First-principles data

crystal & symmetry & functional & remark & result \\
\hline
Ca2PdZn & P4/mmm & r²SCAN & - & interband ε_2 at 0.5 eV 15; interband ε_2 at 0.75 eV 9.5; interband ε_2 at 1 eV 16; interband ε_2 at 1.25 eV 14; interband ε_2 at 1.5 eV 14; interband ε_2 at 2 eV 7.1 \\
K3Np3SnSe8 & R-3m & r²SCAN+rVV10 & - & modulus of the Np atomic spin moment with SO coupling 3.36 μB \\
In2Sn2S5 & C2/m & r²SCAN+rVV10 & - & principal component of the electric field gradient at the indium site -14.5 ×10²¹ V/m²; asymmetry parameter of the electric field gradient at In 0.46; In quadrupolar coupling constant C_Q (absolute value) 271 MHz; maximum indium nuclear quadrupole resonance (NQR) frequency 44.4 MHz; principal component of the electric field gradient at the tin site -4.73 ×10²¹ V/m²; asymmetry parameter of the electric field gradient at Sn 0.13 \\
VMoNi2 & P4/mmm & r²SCAN & metallic, and in good metals electrons carry most of the heat & K/μ 2.42; longitudinal speed of sound 6.45 km s⁻¹; shear wave velocity 3.33 km s⁻¹; mean sound speed 3.73 km s⁻¹; Debye temperature θ_D 482 K; κ_L,min 1.4 W m-1 K-1 \\
La2Pd3Ga4Al & P-4m2 & r²SCAN & - & shear modulus 27.3 GPa; elastic modulus (E) 75.1 GPa; Poisson's ratio 0.38; mass per unit volume 7.58 g/cc; bulk modulus under hydrostatic loading 101 GPa; A_U 0.77 \\
NbPd2Ge3 & Pmc2_1 & r²SCAN & - & average Bader charge of Nb 1.04 e; average Bader charge of Pd -0.43 e; average Bader charge of Ge -0.06 e \\
Sb2S6O21 & P-1 & r²SCAN+rVV10 & - & elastic constant C44 21.0 GPa; elastic constant C55 19.1 GPa; elastic constant C66 17.8 GPa; elastic constant C14 -3.9 GPa; elastic constant C15 -1.6 GPa; elastic constant C16 -0.4 GPa \\
Cu2Fe3Ti(PO4)6 & P1 & r²SCAN+U & - & occupation n_3d per Cu atom 9.2; Cu 3d-band center vs. E_F (occupied states) -3.60 eV; occupation n_3d per Fe atom 5.6; Fe 3d-band center vs. E_F (occupied states) -5.77 eV; occupation n_3d per Ti atom 1.9; Ti 3d-band center vs. E_F (occupied states) -4.14 eV \\
CaMgGa2Al2 & P-3m1 & r²SCAN & - & mean atomic volume 20.0 A^3/atom \\
Na3PbIn3Br8 & R-3m & r²SCAN+rVV10 shifted to the HSE06 gap & - & refractive index n (λ → ∞) 2.05; optical permittivity ε_opt 4.18; 589 nm refractive index 2.14; long-wavelength Δn 0.045; 589 nm birefringence 0.047; Abbe's number 14 \\
Sc8FeBi2 & Immm & r²SCAN & - & Sc 3d contribution to N(E_F) in states per eV per Sc atom 0.84; Fe 3d contribution to N(E_F) in states per eV per Fe atom 0.37; Bi 6s contribution to N(E_F) in states per eV per Bi atom 0.009; Bi 6p contribution to N(E_F) in states per eV per Bi atom 0.097 \\
CaAg4In4 & I4/m & r²SCAN & - & principal component of the electric field gradient at the calcium site -2.17 ×10²¹ V/m²; asymmetry parameter of the electric field gradient at Ca 0.00; Ca quadrupolar coupling constant C_Q (absolute value) 2.14 MHz; maximum calcium nuclear quadrupole resonance (NQR) frequency 0.459 MHz; principal component of the electric field gradient at the silver site -4.20 ×10²¹ V/m²; asymmetry parameter of the electric field gradient at Ag 0.05 \\